We ran r²SCAN+rVV10 on the reaction O-GaMe2* + O3 → O-GaMe(OOOMe)* (oxidant's insertion; following O-H* + GaMe3 → O-GaMe2* + CH4; the grafted Ga is bonded to one O and one OH of the surface) on α-cristobalite SiO₂(101) terminated by 4.9 non-geminal single silanol groups per nm² (periodic surface cell, 1.63 nm²) (remark: the saddle covers only a later part of the step; the saddle may be that of another motion) and found that its TS distance between the Ga and O atoms that become bonded is 1.88 Å, its TS distance between the C and O atoms that become bonded is 2.86 Å, its d(Ga–C) at the TS (bond cleaved) is 3.06 Å and its lower limit of the transition-state imaginary frequency is 52 cm-1.